Calculated properties

According to r²SCAN, Co2RhAl3 in P4/mmm has an electronic density of states near the Fermi level (within about 0.2 eV) of 0.289 states/eV per atom, a spin polarization near the Fermi level of 40.45 % and a largest atomic spin magnetic moment of 0.436 Bohr magnetons.

At the AM05 level, SnCoGe in F-43m, cubic shows a frequency of the lowest Γ-point optical mode (negative values denote imaginary frequencies) of 158.8 cm^-1.